First-principles data

1. otherwise hydrogen-covered (0001) face of 4H-SiC with bilayer steps, reaction C2H2(g) → C2H2* (addition to dangling bonds; one C atom bonds to each site) at an atom of a step's edge and a top atom bonded to it (bare C and bare Si), 2.62 nm² simulation cell: r²SCAN+rVV10 C-C distance at the transition state (a bond that the reaction forms) 2.72 Å, C-Si distance at the transition state (a bond that the reaction forms) 2.11 Å, lower bound on the transition state's imaginary frequency 189 cm-1
2. bare W(110) surface, reaction C2H3O2* → CH3* + CO2 at a full inhibitor layer of acetic acid (bound by AcOH → C2H3O2* + ½ H2; 7.4 per nm²), 1.48 nm² periodic slab model: r²SCAN+rVV10 C-C distance at the transition state (a bond that the reaction breaks) 2.24 Å, O-W distance at the transition state (a bond that the reaction breaks, shorter of two) 2.08 Å, O-W distance at the transition state (a bond that the reaction breaks, longer of two) 2.12 Å, lower bound on the transition state's imaginary frequency 276 cm-1